First-principles data

Formula	Space group	System	Functional	Remark	Result
a-InGaZnO4	-	In atom (neighbours O at 2.09, 2.10, 2.14, 2.15 and 2.20 Å; nearest metal In at 3.23 Å; 2.67 Å from the defect) at interstitial H (charge 0; as H on metal; nearest metals Zn at 1.9 Å, In at 2.7 Å, Ga at 2.9 Å, Ga at 3.2 Å and In at 3.2 Å)	HSE06 on r2SCAN geometries	a learned potential made the glass; the structure isn't a minimum in HSE06; this method's Ga and In couplings were 30 to 70% too small in two measured radicals; the isotropic part lacks core polarization; this form is never the stable one in HSE06	isotropic ¹¹⁵In hyperfine coupling -68.4 MHz; principal ¹¹⁵In hyperfine value (smallest in size) -63.9 MHz; principal ¹¹⁵In hyperfine value (middle in size) -70.3 MHz; principal ¹¹⁵In hyperfine value (largest in size) -70.9 MHz
the reaction MoF* → Mo* + F* on Si-terminated hexagonal MoSi2(10-11)	-	-	harmonic transition-state theory on optB88-vdW//rev-vdW-DF2	the same calculation in rev-vdW-DF2 missed its lab check on barriers; the saddle has no imaginary mode on a rigid slab; an earlier saddle may be higher	log10 of the forward rate constant in s⁻¹ (200 °C) 1.6; log10 of the forward rate constant in s⁻¹ (300 °C) 3.5; log10 of the forward rate constant in s⁻¹ (400 °C) 4.8; log10 of the backward rate constant in s⁻¹ (300 °C, per site at unit coverages) 8.2
one Mo atom on free-standing monolayer 1H-MoS2 with a vacancy of one Mo and three of its S neighbours (cut from the upper face)	-	-	r2SCAN+rVV10	not checked against measurements; a lower path may be missing; leaving the opening costs more	barrier to pass through the sheet from where it lands (from above) 1.33 eV; barrier to pass through the sheet from where it lands (from below) 1.59 eV
third intermediate in the aqueous cleavage of the Si-O bond of Si(OH)F2-OSiH3 (a cluster model of SiO2) by water (helped by acetic acid)	-	3 further explicit waters, etchant at 1 mol/L, associative path; at this point: adduct	ωB97M-V/SMD//B3LYP-D4	-	Si-O Wiberg bond order (bond to the leaving group) 0.39; intrinsic atomic orbital charge on the central Si 1.97 e; intrinsic atomic orbital charge on the leaving O -0.87 e
F-terminated amorphous Al2O3 (7.2 F nm⁻²)	-	F atom (bonded to C, and to Al of the surface) of intact adsorbed CHF3, θ = 0.90 nm⁻²	HSE06 ΔSCF on r2SCAN+rVV10 geometries	not checked against measurements; one small patch, and a learned potential made the glass; the surface is metastable, as it has a lower form	core-level F 1s binding-energy shift (relative to F bonded to C in gaseous CHF3) 0.36 eV
slab model of the tetragonal Hf0.5Zr0.5O2 (112) surface (P42/nmc, free-standing, 8 cation layers)	-	indexing cell: 3.6 × 3.6 × 5.2 Å, cation order: alternating Hf/Zr planes, HF coverage: 3 per 37 Å² cell on each face	one-shot HSE06 on r2SCAN+rVV10 orbitals and geometries	not checked against measurements; it may have no barrier to the lower form; sensitive to the arrangement of H; only metastable; the k-mesh can miss a band edge	ionisation energy (mean of both faces) 8.52 eV; electron affinity (mean of both faces) 2.39 eV; calculated band gap (counting any surface states) 6.12 eV
aqueous cleavage of the Si-O bond of Si(OH)3-OAl(OH)3⁻ (a cluster model of a silicate of Al) by HF2⁻	-	3 additional explicit H₂O, etchant at 1 mol L⁻¹, associative reaction path	ωB97M-V/SMD//B3LYP-D4	this method missed its lab check; continuum solvation is poor at so high a charge; the metal has fewer neighbors than in many solids, so may react far more easily than its film; the metal may hold too few waters; forms with a further bridge, which can be much lower, were left out	Gibbs energy barrier at 25 °C (largest rise from the reactants or any minimum reached first) 59.4 kJ/mol; log10 of the Eyring rate per bond in s⁻¹ (25 °C, 1 mol/L of etchant) 2.4
clean Ru(0001) surface	-	reaction AlH3(NMe3) → AlH2(NMe3)* + H* (AlH3(NMe3) = trihydrido(trimethylamine)aluminium) at a full inhibitor layer of aniline (bound by aniline → C6H6N* + ½ H2; 1.9 per nm²), less one molecule per cell,, A = 1.57 nm², P = 10 Pa	transition-state theory on rev-vdW-DF2//r2SCAN+rVV10	not checked against measurements; with estimated vibrations	Arrhenius activation energy of the reaction from the adsorbed state (250 °C) 0.15 eV; log10 of the rate constant of the reaction from the adsorbed state in s⁻¹ (250 °C) 11.7; log10 of the reaction probability per collision (250 °C) 0.0
Ge (Fd-3m) with As on 1.85% of the Ge sites (8.1×10²⁰ cm⁻³)	-	periodic array of neutral dopants, at the undoped r2SCAN lattice, no spin-orbit coupling, conduction band edge taken at L	r²SCAN	the same calculation in HSE06 missed its lab check; the sampled k-points may miss some valleys	optical effective mass of the electrons 0.180 m_e; unscreened plasma energy 2.49 eV
Rh(CH3C(O)CHC(CH2)O)(CO)2 adsorbed on Si-terminated MnP-type RhSi(011) (axes b < a < c)	-	-	rev-vdW-DF2	-	net Bader charge on the adsorbate -1.65 e; work function change on adsorption (one adsorbate per 1.58 nm²) -0.09 eV; highest harmonic wavenumber of the adsorbate 3091 cm-1
Hg1 Sn1 Sr1	P63mc	at the r2SCAN equilibrium geometry	PBEsol	-	mean Fermi velocity 5.32 ×10⁵ m/s
α-cristobalite SiO2(101) with 4.9 single silanols per nm²	-	surface O atom (bonded to Si, and to Mo of the adsorbate; 0.5 Å below the adsorbate-free surface's top heavy atom) beside the adsorbed product of the step O-MoCl4* + NH3 → O-MoCl3(NH2)* + HCl (earlier: MoCl5 binds at O-H and loses Cl as HCl), coverage 0.61 per nm²	r2SCAN on r2SCAN+rVV10 geometries	the product may have lower forms	Bader charge of O (ground state) -1.24 e; Bader charge of O (with the core hole, counting its charge) -0.78 e
aqueous-phase Si–H hydrolysis by H2O in the SiH(SiH3)2-H cluster model of Si	-	direct mechanism in pure water, no adduct, 2 extra explicit H2O	LC-ωPBE-D3(BJ)/SMD//B3LYP-D4	this method missed its lab check; the change with temperature is unreliable	log10 of the Eyring rate per bond in s⁻¹ (80 °C, in pure water) -10.6; log10 of the Eyring rate per bond in s⁻¹ (160 °C, in pure water) -7.9
polar orthorhombic (Pca21) HfO2 with Al on 6.25% of the cation sites and F on 3.12% of the anion sites	-	stress-free, one quasi-random Hf30Al2O62F2 cell	r2SCAN+rVV10	-	mean static permittivity (at fixed strain) 21.6; static permittivity along the long axis a (at fixed strain) 19.5; static permittivity along b (at fixed strain) 22.7; static permittivity along the polar axis c (at fixed strain) 22.6
the reaction Ni(Cp)* → Ni(cyclo[CCHCHCHCH])* + H* on Ni/Si-terminated NiSi(111)	-	-	rev-vdW-DF2	this method puts whole depositions too far uphill	reaction energy (each species adsorbed separately) -0.15 eV
amorphous InGaZnO_x (In/Ga/Zn molar ratio 1/3/6)	-	H atom (neighbours Ga at 1.69 Å (which has 3 O), Zn at 1.73 Å (2 O); nearest O at 2.72 and 2.74 Å) at an O vacancy holding one H (charge 0; as H on metal; the missing O was bonded to 1 Ga and 3 Zn; nearest metals Zn at 1.8 Å, Ga at 1.9 Å, Zn at 2.2 Å, Zn at 2.7 Å and Zn at 3.5 Å)	HSE06 on r2SCAN geometries	not checked against measurements; a learned potential made the glass; it may ionize in a larger cell; this form is never the stable one in HSE06	isotropic ¹H hyperfine coupling 57.2 MHz; principal ¹H hyperfine value (smallest in size) 50.0 MHz; principal ¹H hyperfine value (middle in size) 50.7 MHz; principal ¹H hyperfine value (largest in size) 70.9 MHz
polar orthorhombic HfO2 whose cation sites are 3.12% La and 3.12% Gd, with 1.56% of the O sites vacant to compensate	-	0 GPa, Hf30LaGdO63 quasirandom supercell, single configuration, single domain, 1-axis on the long axis, 3-axis on the polarization vector as defined from cubic fluorite	r²SCAN	not checked against measurements	piezoelectric constant e33 -1.38 C/m²; piezoelectric constant e31 -1.71 C/m²; piezoelectric constant e32 -1.59 C/m²; piezoelectric constant e15 -0.28 C/m²; piezoelectric constant e24 0.57 C/m²
diamond cubic Si	Fd-3m	Cd on Si's site, charge +1, spin 3/2, about Td symmetry, nucleus: Si with 4 Si at 2.33 to 2.36 Å, 3.89 Å from the atom with the most spin, mean of 12 alike	r2SCAN on HSE06 geometries	-	net spin on the atom (in its Voronoi cell) 0.031 electrons
amorphous HfO2 between TiN(001) electrodes	-	added O atom (bonded to 5 Ti at 2.05 to 2.26 Å; in the electrode's outer plane) at O on N's site (in the electrode's outer plane) in a stack	r2SCAN ΔSCF	atoms' shifts narrowly missed their lab check; one small model of the interface; the stack has a lower, rebuilt form; the shift's zero is unsure by a few tenths of an eV	core-level O 1s binding-energy shift (relative to the mean line 3 to 5.5 Å from the metal in the amorphous HfO2 without the defect) -0.69 eV
bare Cu(111)	-	reaction RuO4 → RuO3* + O* at a full inhibitor layer of (dimethylamino)dimethyl(octyl)silane (bound by SiMe2(nOct)(NMe2) → SiC12H28N* + ½ H2; 1.3 per nm²), 1.48 nm² cell, gas at 10 Pa	transition-state theory on optB88-vdW//r2SCAN+rVV10	not checked against measurements; with estimated vibrations	Arrhenius activation energy of the reaction from the adsorbed state (250 °C) 0.88 eV; log10 of the rate constant of the reaction from the adsorbed state in s⁻¹ (250 °C) 4.7; log10 of the reverse rate constant in s⁻¹ (250 °C) 12.4; log10 of the forward rate per site in s⁻¹, ignoring the reverse reaction (250 °C) 4.1
gaseous Si(O)HBr	-	name: bromohydridooxosilicon	ωB97X-D3(BJ)	-	zero-point energy 0.353 eV
substitutional fluorine impurity (F_O) in an amorphous oxide of In and Ga in the atomic ratio 3:1	-	O site originally coordinated by three In atoms at 2.14, 2.19 and 2.28 Å	DD-PBE0	a learned potential made the glass; not checked against measurements; one site in one model	transition level below conduction band (+1/-1) -1.39 eV
Mo(321) surface reaction C4(star, ad) → CCC(ad) + C(ad)	-	star-C4: three bare carbon atoms around a fourth	rev-vdW-DF2	-	C-C distance in the transition state (breaking bond) 1.87 Å; magnitude of the transition state's imaginary frequency (rigid slab) 413 cm-1; net Bader charge on the adsorbate in the transition state -2.77 e; zero-point correction to the forward barrier -0.08 eV
Pca2₁ Hf0.5Zr0.5O2 with 3.12% Be on cation sites, compensated by vacancies on 1.56% of O sites	-	0 GPa, Zr16Hf15BeO63 quasirandom supercell, single configuration, single domain, 1-axis on the long axis, 3-axis on the polarization vector as defined from cubic fluorite	HSE06	not checked against measurements	piezoelectric constant d33 -1.4 pm/V; piezoelectric constant d31 -3.6 pm/V; piezoelectric constant d32 -2.0 pm/V; piezoelectric constant d15 -3.3 pm/V; piezoelectric constant d24 6.7 pm/V; piezoelectric constant d33,f of a clamped film (along c) -2.99 pm/V